W$_{3}$Sr in Cmcm by r2SCAN (remark: the magnetic order is undecided) -> maximum local magnetic moment 0.08 Bohr magnetons, μ_0M_s 0.00 T, spin polarization ratio at the Fermi energy (absolute value) 9 %
Pd$_{12}$NiLi$_{3}$B$_{2}$ in Cm by r2SCAN -> maximum local magnetic moment 1.27 Bohr magnetons, μ_0M_s 0.07 T, spin polarization ratio at the Fermi energy (absolute value) 25 %, magnetic energy difference ΔE = E$_{other}$ − E$_{FM}$ (lowest-energy other order) 14 meV per magnetic atom